## C2H7AsO2 (C2/c)
r2SCAN+rVV10 results
field gradient Vzz (As): 13.0 ×10²¹ V/m²
field gradient's asymmetry (As): 0.63
quadrupole coupling size (As): 97.5 MHz
highest NQR line (As): 51.9 MHz

## triclinic CaFeO8P2Sr (P-1)
r2SCAN+U results
field gradient Vzz (Sr): -6.38 ×10²¹ V/m²
field gradient's asymmetry (Sr): 0.84
quadrupole coupling size (Sr): 47.1 MHz
highest NQR line (Sr): 7.38 MHz
field gradient Vzz (Ca): -2.39 ×10²¹ V/m²
field gradient's asymmetry (Ca): 0.76

## trigonal Ba3O9Pu2Sc (P3m1)
r2SCAN+U results
field gradient Vzz (Sc): 0.36 ×10²¹ V/m²
field gradient's asymmetry (Sc): 0.00
quadrupole coupling size (Sc): 1.93 MHz
highest NQR line (Sc): 0.414 MHz

## tetragonal Pd8Sb (I4/mmm)
r²SCAN results
field gradient Vzz (Sb): 2.36 ×10²¹ V/m²
field gradient's asymmetry (Sb): 0.00
quadrupole coupling size (Sb): 31.0 MHz
highest NQR line (Sb): 9.29 MHz

## rhombohedral BaIrSb2 (R-3m)
r2SCAN+rVV10 results
field gradient Vzz (Ba): 2.52 ×10²¹ V/m²
field gradient's asymmetry (Ba): 0.00
quadrupole coupling size (Ba): 14.4 MHz
highest NQR line (Ba): 7.19 MHz
field gradient Vzz (Sb): 6.59 ×10²¹ V/m²
field gradient's asymmetry (Sb): 0.00

## tetragonal CdO4V2 (I41/a)
r2SCAN+U results
field gradient Vzz (Cd): 2.19 ×10²¹ V/m²
field gradient's asymmetry (Cd): 0.09
field gradient Vzz (V): -7.84 ×10²¹ V/m²
field gradient's asymmetry (V): 0.22
quadrupole coupling size (V): 9.86 MHz
highest NQR line (V): 2.10 MHz

## orthorhombic Gd3InO6 (Cmc21)
r²SCAN results
field gradient Vzz (In): -12.3 ×10²¹ V/m²
field gradient's asymmetry (In): 0.19
quadrupole coupling size (In): 230 MHz
highest NQR line (In): 38.3 MHz

## rhombohedral Mg2NaNpO6 (R3)
r²SCAN results
field gradient Vzz (Na): 0.67 ×10²¹ V/m²
field gradient's asymmetry (Na): 0.00
quadrupole coupling size (Na): 1.70 MHz
highest NQR line (Na): 0.848 MHz
field gradient Vzz (Np): 14.2 ×10²¹ V/m²
field gradient's asymmetry (Np): 0.00

## orthorhombic ScTe3 (Cmcm)
r2SCAN+rVV10 results
field gradient Vzz (Sc): -1.44 ×10²¹ V/m²
field gradient's asymmetry (Sc): 0.08
quadrupole coupling size (Sc): 7.66 MHz
highest NQR line (Sc): 1.64 MHz

## TlSrNpBr6 (P-31c)
r2SCAN+U results
field gradient Vzz (Tl): 1.33 ×10²¹ V/m²
field gradient's asymmetry (Tl): 0.00
field gradient Vzz (Sr): 1.71 ×10²¹ V/m²
field gradient's asymmetry (Sr): 0.00
quadrupole coupling size (Sr): 12.6 MHz
highest NQR line (Sr): 2.10 MHz

## tetragonal Cu2HfSi4Zr (P4mm)
r²SCAN results
field gradient Vzz (Hf): -1.04 ×10²¹ V/m²
field gradient's asymmetry (Hf): 0.00
quadrupole coupling size (Hf): 84.6 MHz
highest NQR line (Hf): 18.1 MHz
field gradient Vzz (Zr): 0.62 ×10²¹ V/m²
field gradient's asymmetry (Zr): 0.00

## monoclinic BaCaCoO4 (P21/m)
r2SCAN+U results
field gradient Vzz (Ba): -14.0 ×10²¹ V/m²
field gradient's asymmetry (Ba): 0.17
quadrupole coupling size (Ba): 79.8 MHz
highest NQR line (Ba): 40.1 MHz
field gradient Vzz (Ca): -2.30 ×10²¹ V/m²
field gradient's asymmetry (Ca): 0.82